With optB88-vdW//rev-vdW-DF2, we obtain for the reaction Ru(cod)(CO)3* → Ru(cyclo[CCH2CH2CHCHCH2CH2CH])(CO)3* + H* on Ru(0001) (cod: 1,5-cyclooctadiene) (remark: the same calculation in rev-vdW-DF2 missed its lab check; a ligand is bound by another atom than usual) an activation barrier from the adsorbed reactant of 0.51 eV.